Computed values

ScN in Fm-3m, in tension along [111], other stresses relaxed / r²SCAN (remark: past the first instability in r2SCAN) / volume change at 40% tensile strain 39.8 % / volume change at 42.5% tensile strain 42.7 % / volume change at 45% tensile strain 44.8 %
PdSi in Pnma, MnP-type phase, cell edges b < a < c, stretched along [001] with zero transverse and shear stresses / r²SCAN / volume change at 1% tensile strain 0.2 % / volume change at 2.5% tensile strain 0.4 % / volume change at 5% tensile strain 0.6 % / volume change at 7.5% tensile strain 1.0 % / volume change at 10% tensile strain 1.2 % / volume change at 12.5% tensile strain 1.3 %
Ru in P63/mmc, ordered substitutional alloy with In occupying 1/16 of the Ru sites, electrically neutral P-6m2 cell of Ru15In, tensile test along [0001], fully relaxed apart from the imposed strain / r²SCAN (remark: run without spin, though a magnetic state lies lower at the highest stress) / volume change at 1% tensile strain 0.5 % / volume change at 2.5% tensile strain 1.3 % / volume change at 5% tensile strain 2.7 % / volume change at 7.5% tensile strain 4.2 % / volume change at 10% tensile strain 5.7 % / volume change at 12.5% tensile strain 7.1 %
CdS in F-43m, tensile axis ∥ [111], all other σij = 0 / r²SCAN / volume change at 1% tensile strain 0.3 % / volume change at 2.5% tensile strain 0.9 % / volume change at 5% tensile strain 1.8 % / volume change at 7.5% tensile strain 2.8 % / volume change at 10% tensile strain 3.9 % / volume change at 12.5% tensile strain 5.3 %
BAs in F-43m, sheared along [100] on (001), cell otherwise free to relax / r²SCAN / relative volume change at 21% shear strain 1.8 % / relative volume change at 24.5% shear strain 2.4 % / relative volume change at 28% shear strain 2.8 % / relative volume change at 31.5% shear strain 3.2 % / relative volume change at 35% shear strain 3.7 % / relative volume change at 37.2% shear strain 3.6 %
Co in P63/mmc, shear plane (0001), shear direction [1-100], constant isotropic confining pressure 4 GPa, all other stresses relaxed, stress and strain zeroed after pressurization / GGA-PBEsol / relative volume change at 1.4% shear strain 0.0 % / relative volume change at 3.5% shear strain 0.1 % / relative volume change at 7% shear strain 0.2 % / relative volume change at 8.8% shear strain 0.4 % / relative volume change at 9.5% shear strain 0.4 % / relative volume change at 10.5% shear strain 0.5 %
VAl3 in I4/mmm, D022 structure, [100] tensile loading, all other stress components relaxed to zero / r²SCAN (remark: run without spin, though a magnetic state lies lower at the highest stress) / volume change at 1% tensile strain 0.5 % / volume change at 2.5% tensile strain 1.3 % / volume change at 5% tensile strain 2.7 % / volume change at 7.5% tensile strain 4.3 % / volume change at 10% tensile strain 5.7 % / volume change at 12.5% tensile strain 6.9 %
InP in F-43m, ordered alloy with N on 1 of 8 P sites, neutral In8P7N cell of symmetry F-43m, in shear on (111) along [11-2], other stresses relaxed / r²SCAN / relative volume change at 1.4% shear strain 0.0 % / relative volume change at 3.5% shear strain 0.0 % / relative volume change at 7% shear strain -0.2 % / relative volume change at 10.5% shear strain -0.4 % / relative volume change at 14% shear strain -0.7 % / relative volume change at 17.5% shear strain -1.1 %